DFT results

Q: What does RPA+ on r²SCAN's orbitals give for As_i migration in zincblende ZnS (1+ charge state) (remark: this method missed its lab check)?
A: The three-dimensional diffusion barrier is 0.86 eV.

Task: estimate the HSE06 result for Cr migration by the interstitial mechanism in Al2O3 (corundum, charge +3, unpaired electrons: 3) (remark: 1 of the search's elastic bands or relaxations gave no result, which could hide a lower path; this method missed its lab check).
Answer: migration barrier along [0 0 1] 3.34 eV

Task: estimate the RPA+ on r²SCAN's orbitals result for Mn_i migration in zincblende ZnSe (1+ charge state, unpaired electrons: 4) (remark: this method missed its lab check).
Answer: three-dimensional diffusion barrier 0.36 eV

Q: What does r2SCAN give for Al migration by the vacancy mechanism in SnO2 in P42/mnm (rutile, on Sn's site, paired with a vacancy of Sn, charge -5) (remark: The guest and the vacancy have formal charges of one sign, so they may repel, and be kept together only by the definition)?
A: The three-dimensional migration energy is 2.06 eV and the max. E_TS over solute jumps is 2.06 eV.

Task: estimate the RPA+ on r²SCAN's orbitals result for Fe_i migration in wurtzite AlN (neutral charge state, unpaired electrons: 2) (remark: 2 of the search's elastic bands or relaxations gave no result, which could hide a lower path; this method missed its lab check).
Answer: E_m in the (0 0 1) plane 1.13 eV

Q: What does RPA+ on HSE06's orbitals give for Zr_i migration in diamond-cubic Si (neutral charge state, unpaired electrons: 2) (remark: At the lowest form or the saddle a carrier is only weakly bound, and spreads over much of the supercell; HSE06's own value at that k-point differs by 0.33 eV from that with the cell's usual sampling, so the defect's levels disperse or its state differs; The program warned of gap_may_close)?
A: The three-dimensional diffusion barrier is 2.47 eV.

Task: estimate the RPA+ on r²SCAN's orbitals result for Mo_i migration in tetragonal SrTiO3 (6+ charge state) (remark: In r2SCAN a form with the displaced host atom further from the guest, or the host further rearranged, lies up to 0.1 eV below the lowest compact form; this method missed its lab check).
Answer: three-dimensional diffusion barrier 3.21 eV

Q: What does RPA+ on HSE06's orbitals give for diffusion of the In_Ca-V_Ca complex in fluorite-type CaF2 (1- charge state) (remark: this method missed its lab check)?
A: The three-dimensional diffusion barrier is 2.44 eV.